Computed values

At the HSE06 level, cubic Sn2K2O3 shows a calculated band-gap energy of 1.75 eV.